Simulation summary

Au2InGa2 (0001) surface (P6_3/mmc, No. 194), terminated by Ga over Au | r2SCAN | outer atoms move out from slab middle (Ga) -0.27 Å
CuSnF6 (10-1) surface (P-1, No. 2), terminated by a half layer of F over 2 F and CuSn | r2SCAN | outer atoms move out from slab middle (F) 0.07 Å
GaCrNbO6 (100) surface (P4_2nm, No. 102), terminated by 3 O over GaCrNb | r2SCAN | outer atoms move out from slab middle (O) 0.08 Å
ZnBeTe2 (110) surface (I-42d, No. 122), terminated by Te over ZnBe | r²SCAN+rVV10 | outer atoms move out from slab middle (Te) 0.18 Å
Sr3Nb2O8 (R-3m), (01-12) surface, ending in O over SrO | r2SCAN | outer atoms move out from slab middle (O) 0.25 Å
full-Heusler Co2VGa (111) surface, terminated by a half layer of Ga over Co | r2SCAN | outer atoms move out from slab middle (Ga) -0.11 Å
Al2V4O9 (001) surface (C2/c, No. 15), terminated by V over 3 O | r²SCAN+U | outer atoms move out from slab middle (V) -0.48 Å
tau4-FeAl3Si2 (010) surface (Pbcn, No. 60), terminated by Si over Al | r2SCAN | outer atoms move out from slab middle (Si) 0.12 Å
VNiSi (210) surface (Pnma, No. 62), terminated by Si over V | r2SCAN | outer atoms move out from slab middle (Si) 0.05 Å
Bi3O2Se3 (101) surface (I4/mmm, No. 139), terminated by Bi over O, Se and Bi | r²SCAN+rVV10 | outer atoms move out from slab middle (Bi) -0.40 Å
kagome Fe3Sn2 (01-12) surface (R-3m, No. 166), terminated by Sn over 2 Fe | r2SCAN | outer atoms move out from slab middle (Sn) 0.00 Å
KZn(HPO4)(H2PO4)·H2O (001) surface (P-1, No. 2), terminated by H over H2O2 | r2SCAN | outer atoms move out from slab middle (H) -1.07 Å
ScTi2N3 (011) surface (Immm, No. 71), terminated by a half layer of Sc over N | r2SCAN | outer atoms move out from slab middle (Sc) -0.07 Å
SrCrF4 (I4/mcm), (100) surface, ending in 2 F over SrCr | r²SCAN+U | outer atoms move out from slab middle (F) -0.11 Å
La3PdAl3Ge2 (10-10) surface (P-62m, No. 189), terminated by La over Ge | r2SCAN | outer atoms move out from slab middle (La) -0.03 Å
RbGdTe4 (101) surface (P4/nbm, No. 125), terminated by Te over Te and RbGd | r²SCAN+rVV10 | outer atoms move out from slab middle (Te) -0.16 Å
FeB-type lanthanum monosilicide (001) surface, terminated by LaSi over LaSi | r2SCAN | outer atoms move out from slab middle (Si) -0.39 Å | outer atoms move out from slab middle (La) -0.01 Å
LaAg2F6 (C2/m), (001) surface, ending in Ag over F | r2SCAN | outer atoms move out from slab middle (Ag) -0.72 Å
Co2TaAl (Fm-3m), (100) surface, ending in half a plane of Co over TaAl | r2SCAN | outer atoms move out from slab middle (Co) -0.20 Å
D8m Cr5Si3 (110) surface, terminated by a half layer of Si over 2 Cr | r2SCAN | outer atoms move out from slab middle (Si) 0.13 Å
Bi6VO12 (01-12) surface (R-3, No. 148), terminated by Bi over O | r2SCAN | outer atoms move out from slab middle (Bi) -0.11 Å
gamma-trigermanium tetranitride (110) surface, terminated by a half layer of N over a half layer of Ge, a half layer of N and Ge2N2 | r2SCAN | outer atoms move out from slab middle (N) 0.08 Å
BaIn2P2 (P63/mmc), (10-11) surface, ending in half a plane of BaIn2 over In | r²SCAN+rVV10 | outer atoms move out from slab middle (In) -0.70 Å | outer atoms move out from slab middle (Ba) 0.06 Å
Cu2GaCrO4 (10-11) surface (P-3m1, No. 164), terminated by a half layer of O over a half layer of CuO, a half layer of Cr, a half layer of CuO, a half layer of O and Ga | r²SCAN+U | outer atoms move out from slab middle (O) -0.08 Å
Y2Zn3Ge (111) surface (Fmmm, No. 69), terminated by 2 Zn over 2 Y | r2SCAN | outer atoms move out from slab middle (Zn) -0.20 Å
BaLa2PdO5 (100) surface (P4/mbm, No. 127), terminated by La over 2 O | r2SCAN | outer atoms move out from slab middle (La) -0.20 Å
Bi2In2Te5 (0001) surface (P-3m1, No. 164), terminated by Te over In | r²SCAN+rVV10 | outer atoms move out from slab middle (Te) -0.04 Å
Y6RuI10 (010) surface (P-1, No. 2), terminated by I over I and YI | r²SCAN+rVV10 | outer atoms move out from slab middle (I) 0.02 Å
In4Te3Se (121) surface (P2/c, No. 13), terminated by In4Te3Se over In4Te3Se | r²SCAN+rVV10 | outer atoms move out from slab middle (Se) -0.04 Å
TmNiGa2 (001) surface (Cmcm, No. 63), terminated by Ga over TmNi | r2SCAN | outer atoms move out from slab middle (Ga) -0.12 Å
Ca4BiNTe (103) surface (Cmcm, No. 63), terminated by Ca4BiNTe over Ca4BiNTe | r²SCAN+rVV10 | outer atoms move out from slab middle (Bi) -0.04 Å | outer atoms move out from slab middle (N) -0.16 Å | outer atoms move out from slab middle (Te) -0.17 Å
RuPSe (001) surface (P2_1/c, No. 14), terminated by P over Se | r2SCAN | outer atoms move out from slab middle (P) -0.41 Å